At the MACE-MPA-0 (machine-learned potential) level, InGaPAs in R3m, #160 (+1.5% uniaxial strain along [11-20], other dimensions held) shows an energy relative to the unstrained cell of 1.926 meV/atom and a uniaxial stress, positive in tension of 1.607 GPa.
According to PET-OMat-S (machine-learned potential), spinel nickel germanate (+1.6% biaxial strain in the (001) plane, other dimensions held) has an energy relative to the unstrained cell of 6.221 meV/atom and a mean in-plane stress, positive in tension of 5.954 GPa.
According to WC, GeSb2Te4 in R-3m (-1% biaxial strain in the (0001) plane) has an energy relative to the unstrained cell of 1.347 meV/atom and a mean in-plane stress, positive in tension of -0.721 GPa.
According to DFT-LDA, lithium tantalum oxide (Li7TaO6) in R3, #146 (-1.5% uniaxial strain along [0001], other dimensions held) has an energy relative to the unstrained cell of 1.575 meV/atom and a uniaxial stress, positive in tension of -3.157 GPa.
At the SevenNet-0+D3(BJ) (machine-learned potential) level, magnesium cadmium zinc oxide (Mg2CdZn2O5) in R3m, #160 (-2% uniaxial strain along [11-20]) shows an energy relative to the unstrained cell of 1.564 meV/atom and a uniaxial stress, positive in tension of -1.969 GPa.
According to non-SCC DFTB (tight binding), α-quartz silica (-3% biaxial strain in the (0001) plane) has an energy relative to the unstrained cell of 5.671 meV/atom and a mean in-plane stress, positive in tension of -2.624 GPa.
According to r2SCAN meta-GGA, an ultrathin sheet of hafnium silicon telluride (+0.5% biaxial strain in its plane) has an energy relative to the unstrained cell of 0.642 meV/atom and a mean in-plane stress, positive in tension of 1.090 N/m.
At the MACE-MPA-0 (machine-learned potential) level, NbWCr2N2 in P4/nmm (-1.5% biaxial strain in the (100) plane) shows an energy relative to the unstrained cell of 6.505 meV/atom and a mean in-plane stress, positive in tension of -6.451 GPa.